DFT results

r2SCAN+rVV10 predicts that the reaction O-[C3H9Si]* + Hf(NO3)4 → O-Hf(NO3)3* + [C3H9Si]NO3 at a full inhibitor layer of (dimethylamino)trimethylsilane (bound by SiMe3(NMe2) + H* → SiC3H9* + C2H7N; 2.8 per nm²) on amorphous SiO2 surface bearing 4.1 OH groups per nm² (1.45 nm² surface unit cell) (remark: not checked against measurements; one patch of a glass that a learned potential made; the slab has a lower form) has a transition-state energy relative to the separated reactants of 1.14 eV, a barrier height measured from the adsorbed state of 1.87 eV, a reaction energy from the separated reactants to the adsorbed products of 0.36 eV and a reaction energy to the fully separated products, referenced to the separated reactants of 0.07 eV.

HSE06 (relaxed in HSE06) predicts that O-site N in amorphous In-Ga mixed oxide ([In]:[Ga] = 3:1) (O site initially coordinated by four In (2.15, 2.16, 2.17, 2.21 Å), Fermi level at the CBM, chemical potentials from ½N2 and ½O2) (remark: a learned potential made the glass; not checked against measurements, and a related check on crystals missed; one site in one model; includes a lasting rearrangement of the glass) has a formation energy in charge state +1 of 5.99 eV.

optB88-vdW//rev-vdW-DF2 gives the surface reaction CH3CHCHCH* → CH3CCHCH* + H* on the Si-terminated PtSi(011) surface (axes b < a < c) (remark: not checked against measurements) a surface reaction energy ΔE, each adsorbate in its own cell of 0.16 eV.

ωB97M-V//ωB97X-D3(BJ) gives electron-impact dissociative attachment of SeBr4 gas forming SeBr3 and Br⁻ (remark: not checked against measurements) a minimum energy thermochemically required for the reaction at 0 K of -2.14 eV.

harmonic transition-state theory on RPBE//rev-vdW-DF2 gives the reaction HCOOH* → HCO* + OH* on Mo(110) precovered with 1.7 PhEt per nm² (1.75 nm² cell, PhEt: ethylbenzene) (remark: the search may have missed a lower arrangement of the layer) a log10 of the forward rate coefficient in s⁻¹ at 200 °C of 10.5, a log10 of the forward rate coefficient in s⁻¹ at 300 °C of 11.0, a log10 of the forward rate coefficient in s⁻¹ at 400 °C of 11.4 and a log10 of the reverse rate constant in s⁻¹ at 300 °C, per site at unit coverages of -1.0.

LAK on r2SCAN geometries gives an H atom (of a hydroxyl; nearest O at 0.984 and 1.78 Å; its O has In at 2.24 Å (which has 5 O), In at 2.26 Å (6 O), In at 2.32 Å (6 O)) at interstitial H (charge -1; as a hydroxyl; nearest metals In at 2.3 Å, Zn at 2.5 Å, In at 2.6 Å, Zn at 2.8 Å and In at 2.9 Å) in amorphous oxide with a metal composition of In:Ga:Zn = 4:2:3 (remark: such values missed their lab check, which had only other elements; a learned potential made the glass; metals trap two of the electrons, and in HSE06 such forms are almost never as stable as charge +1; includes a lasting rearrangement of the glass) a ²H C_Q of 0.237 MHz and a quadrupolar asymmetry parameter ηQ of 0.02.

ωB97X-D3(BJ) gives gaseous PbH4⁺ (doublet, in loosely held pieces, cation of: lead tetrahydride) a ZPE correction of 0.636 eV, a lowest normal-mode frequency (harmonic) of 174 1/cm and a highest normal-mode frequency (harmonic) of 4202 1/cm.

HSE06+D3(BJ)//r2SCAN+rVV10 gives Sn_6 on clean Si(100)-p(2×2) with buckled dimers (lowest-energy isomer identified, without surface reaction) (remark: the same calculation in r2SCAN+rVV10 missed its lab check; a larger cell may hold a lower, longer shape; the program warned about an electronic state; the flat form isn't level) an energy released per atom on forming the adsorbed cluster from free gas-phase atoms (positive if exothermic) of 3.82 eV and a fragmentation energy into adsorbed clusters of 4 and 2 atoms of 0.17 eV.